First-principles data

Ca3Pd4P4 (Pmmm) / DFT-r2SCAN / density 5.54 g/cm³ / energy above competing phases -4 meV/atom / cohesive energy 4.35 eV/atom / states at Fermi level 0.29 per eV per atom
SnGe7Te8 (Fm-3m) / r2SCAN+rVV10 / density 6.36 g/cm³ / cohesive energy 3.29 eV/atom / states at Fermi level 0.01 per eV per atom
K3Mn2O8 (R-3m) / r2SCAN+U / density 2.95 g/cm³ / energy above competing phases 43 meV/atom / states at Fermi level 0.29 per eV per atom
pyrite-type PdAs2 / r2SCAN+rVV10 / density 7.86 g/cm³ / energy above competing phases -111 meV/atom / cohesive energy 3.88 eV/atom / states at Fermi level 0.14 per eV per atom [experiment: density 7.9 g/cm³]
spinel CoFe2O4 (Fd-3m) / r2SCAN+U / density 5.16 g/cm³ / energy above competing phases 11 meV/atom [experiment: density 5300 kg/m³ (literature input to plate model)]
MnSn(BO3)2 (R-3) / r2SCAN+U / density 4.77 g/cm³ / energy above competing phases -22 meV/atom [experiment: density 4.81 g/cm³ (tusionite)]
σ-phase W, nonmagnetic calculation / DFT-r2SCAN / density 18.86 g/cm³ / cohesive energy 7.76 eV/atom / states at Fermi level 0.611 per eV per atom [experiment: W (Im-3m): cohesive energy 8.8 eV per atom (sublimation energy); W (bcc, Im-3m): density 19.25 g/cm³ (293 K, X-ray diffraction)]
La3MnBi5 (P6_3/mcm) / DFT-r2SCAN / density 9.22 g/cm³ / energy above competing phases 59 meV/atom / cohesive energy 3.76 eV/atom / states at Fermi level 0.39 per eV per atom
Co (Fm-3m), no spin / DFT-r2SCAN / density 9.85 g/cm³ / cohesive energy 4.23 eV/atom / states at Fermi level 1.856 per eV per atom [experiment: Co (Fm-3m): cohesive energy 98.7 kcal/mol (heat of sublimation at melting point); Co (cubic, Fm-3m): density 8.79 g/cm³ (X-ray)]
La3Pd4Zn4 (Immm) / DFT-r2SCAN / density 8.14 g/cm³ / energy above competing phases -10 meV/atom / cohesive energy 3.82 eV/atom / states at Fermi level 0.49 per eV per atom
NaAg4F5 (I4/m) / r2SCAN+rVV10 / density 6.83 g/cm³ / energy above competing phases 8 meV/atom / cohesive energy 3.35 eV/atom
Ta3Ni4 (I4/mmm) / DFT-r2SCAN / density 13.49 g/cm³ / energy above competing phases 30 meV/atom / cohesive energy 6.34 eV/atom / states at Fermi level 0.47 per eV per atom